First-principles data

With DFT (LDA), we obtain for the (010) surface of marcasite FeTe2 (Pnnm) (9.1 Å film) (remark: doubtful) an average nearest-neighbor distance of 2.448 angstrom, a film thickness (nucleus to nucleus) of 8.021 angstrom and a shortest interatomic distance of 2.381 angstrom.